Computed values

According to PBEsol on r²SCAN+rVV10 geometries, a free-standing (001) film of 10 cation layers cut from rutile (P42/mnm) TiO2 (at +2% biaxial strain, bare) (remark: not checked against measurements; these methods wrongly put other TiO2 phases below rutile) has an energy relative to the bulk rutile (P42/mnm) phase without strain of 376.0 meV per cation and an energy of the equally strained crystal that it was cut from relative to the bulk rutile (P42/mnm) phase without strain of 22.6 meV per cation.